Simulation summary

Task: estimate the DFT (r2SCAN) result for Mg7SiN6 (Ibam).
Answer: shear modulus μ 90.1 GPa, Young's modulus 220 GPa, ν 0.22, mass per unit volume 2.96 g/cm³, bulk modulus under hydrostatic loading 127 GPa and elastic anisotropy index Aᵁ 0.48

Task: estimate the r2SCAN+rVV10 result for C18H14O4S3 (P21, monoclinic).
Answer: computed band gap 2.63 eV

Task: estimate the DFT (r2SCAN) result for YRh2Ga3 (P6/mmm, hexagonal).
Answer: 4d-projected electron count per Y site in the occupied bands 1.9, E_F-referenced center of mass of the occupied Y 4d partial DOS -2.25 eV, 4d-projected electron count per Rh site in the occupied bands 8.4, E_F-referenced center of mass of the occupied Rh 4d partial DOS -2.59 eV, 4s-projected electron count per Ga site in the occupied bands 1.0 and E_F-referenced center of mass of the occupied Ga 4s partial DOS -7.24 eV

Q: What does r2SCAN+U shifted to the HSE06 gap give for AlWO4 (C2/m)?
A: The 589 nm refractive index along an indicatrix axis inclined at 42° to a is 2.20, the RI at 589 nm (45° from the c axis) is 2.41 and the refractive index at 589 nm for light polarized along b is 2.82.

Task: estimate the r2SCAN+rVV10 result for Sn5Te7 (C2/m, monoclinic).
Answer: average Bader volume of Sn 24.3 Å3 and average Bader volume of Te 38.3 Å3

Q: What does r2SCAN+rVV10 give for Pd2SeBr2 (I41/amd, tetragonal)?
A: The closest Pd–Se contact distance is 2.40 Å and the closest Pd–Br contact distance is 2.47 Å.

Q: What does DFT (r2SCAN) give for PdCuGa5 (C2/c, monoclinic)?
A: The average Pd Bader charge is -0.77 e, the average Cu Bader charge is -0.30 e and the average Ga Bader charge is 0.21 e.

Q: What does r2SCAN+U give for K2CuPdF6 (I4/mmm)?
A: The mean atomic volume is 14.4 A^3/atom.

Task: estimate the r2SCAN+rVV10 result for RhIrTe4 (P2/m, monoclinic).
Answer: electronic density of states N(E_F) with SO coupling 0.54 per eV per atom

Task: estimate the r2SCAN+rVV10 result for TlHgAuTe2 (P2/c, monoclinic).
Answer: worst-axis resistivity scaling figure of merit ρ_0 × λ 786 ×10⁻¹⁶ Ω m²

Task: estimate the DFT (r2SCAN) result for HfTa2Ga2 (P4/mbm, tetragonal).
Answer: DOS at the Fermi level 0.52 per eV per atom

Q: What does DFT (r2SCAN) give for Ba3Sr6Ir (Cmcm)?
A: The average Ba Bader charge is 0.49 e, the average Sr Bader charge is 0.24 e and the average Ir Bader charge is -2.93 e.

Q: What does r2SCAN+U give for Tl4CdPu3O12 (Im-3m, cubic)?
A: The average Bader volume of Tl is 24.9 Å3, the average Bader volume of Cd is 14.8 Å3, the average Bader volume of Pu is 13.6 Å3 and the average Bader volume of O is 13.4 Å3.

Q: What does hybrid DFT (HSE06) give for Rb3(B12H12)I (R-3m)?
A: The computed band gap is 5.79 eV.

Task: estimate the r2SCAN+rVV10 result for HgSbAs (P3m1, trigonal).
Answer: ε_2^inter(0.5 eV) 43, ε_2^inter(0.75 eV) 27, ε_2^inter(1 eV) 22, ε_2^inter(1.25 eV) 25, ε_2^inter(1.5 eV) 31 and ε_2^inter(2 eV) 45

Task: estimate the hybrid DFT (HSE06) result for FePa6Cl15 (I4/mmm, tetragonal).
Answer: computed band gap 0.99 eV